DFT (r2SCAN) predicts that a neutral iridium-on-cobalt antisite defect (site 2 of 2) in Mn₂IrCo₂PtGa₂ [P4̄m2] (cell size N_atoms = 32) has an electronic density of states near the Fermi level (within about 0.4 eV) of 0.387 states/eV per atom, a spin polarization near E_F of 33.13 %, a total spin moment m_s of the cell of 37.71 Bohr magnetons and a largest local magnetic moment (spin contribution) of 3.571 Bohr magnetons.
rev-vdW-DF2 gives MoRu₂Ni₂ [Fmm2] an electronic density of states near the Fermi level (within about 0.4 eV) of 1.251 states/eV per atom.